DFT results

crystal & case & functional & remark & quadrupole coupling C_Q of ⁶⁷Zn [MHz] & field-gradient asymmetry η \\
\hline
a-InGaZnO4 cooled at a rate of 270 × 10¹² K/s & Zn atom (bonded to 4 O; 3.56 Å from the defect) at an O vacancy (charge +2; the missing O was bonded to 1 In, 1 Ga and 1 Zn; nearest metals In at 2.6 Å, Zn at 2.7 Å, Zn at 2.8 Å, Ga at 2.9 Å and In at 3.1 Å) & r2SCAN meta-GGA & such values missed their lab check; a learned potential made the glass; includes a lasting rearrangement of the glass & -19.7 & 0.72 \\